monoclinic FeC4O4Br2 (C2, no. 5) | r²SCAN+U+rVV10 | electrons per atom (filled shells, Fe 3d) 6.8 | band centre from the valence band top (filled shells, Fe 3d) -2.69 eV | electrons per atom (filled shells, C 2p) 2.1 | band centre from the valence band top (filled shells, C 2p) -6.23 eV | electrons per atom (filled shells, O 2p) 4.3 | band centre from the valence band top (filled shells, O 2p) -6.54 eV
rhombohedral Mg2Co3Cu (R-3m, no. 166) | r2SCAN | electrons per atom (filled shells, Co 3d) 7.9 | band centre from the Fermi level (filled shells, Co 3d) -2.38 eV | electrons per atom (filled shells, Cu 3d) 9.8 | band centre from the Fermi level (filled shells, Cu 3d) -3.29 eV
monoclinic C10H13N5O4 (P2_1, no. 4) | r²SCAN+rVV10 | electrons per atom (filled shells, N 2p) 3.2 | band centre from the valence band top (filled shells, N 2p) -4.86 eV
orthorhombic YGa2Sn2 (Cmcm, no. 63) | r2SCAN | electrons per atom (filled shells, Sn 5s) 1.5 | band centre from the Fermi level (filled shells, Sn 5s) -7.06 eV | electrons per atom (filled shells, Sn 5p) 2.5 | band centre from the Fermi level (filled shells, Sn 5p) -3.05 eV
tetragonal Ba2MgGa4Al3 (P-4m2, no. 115) | r2SCAN | electrons per atom (filled shells, Al 3p) 2.3 | band centre from the Fermi level (filled shells, Al 3p) -3.04 eV
La3AgSiSe7 (P63) | r2SCAN | electrons per atom (filled shells, Ag 4d) 9.8 | band centre from the valence band top (filled shells, Ag 4d) -3.74 eV | electrons per atom (filled shells, La 5d) 1.7 | electrons per atom (filled shells, La 4f) 0.2 | band centre from the valence band top (filled shells, La 4f) -1.23 eV | electrons per atom (filled shells, Si 3p) 2.3
C8H8Cl2CoN2S2 (C2/c) | r²SCAN+rVV10 | electrons per atom (filled shells, C 2p) 2.6 | band centre from the valence band top (filled shells, C 2p) -5.53 eV | electrons per atom (filled shells, S 3p) 4.3 | band centre from the valence band top (filled shells, S 3p) -2.66 eV | electrons per atom (filled shells, Cl 3p) 5.6 | band centre from the valence band top (filled shells, Cl 3p) -2.77 eV
orthorhombic BaCo2Ge2 (Fddd, no. 70) | r2SCAN | electrons per atom (filled shells, Ba 5p) 6.0 | band centre from the Fermi level (filled shells, Ba 5p) -13.42 eV | electrons per atom (filled shells, Co 3d) 8.0 | band centre from the Fermi level (filled shells, Co 3d) -1.91 eV | electrons per atom (filled shells, Ge 4s) 1.6 | band centre from the Fermi level (filled shells, Ge 4s) -8.87 eV
orthorhombic LaNiCu2Zn (Imm2, no. 44) | r2SCAN | electrons per atom (filled shells, La 5d) 2.5 | band centre from the Fermi level (filled shells, La 5d) -2.46 eV | electrons per atom (filled shells, La 4f) 0.2 | band centre from the Fermi level (filled shells, La 4f) -1.81 eV | electrons per atom (filled shells, Ni 3d) 9.0 | band centre from the Fermi level (filled shells, Ni 3d) -1.69 eV
rhombohedral CaMg2Ni9 (R-3m, no. 166) | r2SCAN | electrons per atom (filled shells, Ni 3d) 8.9 | band centre from the Fermi level (filled shells, Ni 3d) -1.92 eV
monoclinic KPd2Sb2 (C2/m, no. 12) | r²SCAN+rVV10 | electrons per atom (filled shells, Sb 5p) 3.5 | band centre from the Fermi level (filled shells, Sb 5p) -3.23 eV
monoclinic Fr2PbS2 (P2_1/c, no. 14) | r²SCAN+rVV10 | electrons per atom (filled shells, Pb 6s) 1.8 | band centre from the valence band top (filled shells, Pb 6s) -7.21 eV | electrons per atom (filled shells, Pb 6p) 1.9 | electrons per atom (filled shells, S 3p) 5.0 | band centre from the valence band top (filled shells, S 3p) -1.35 eV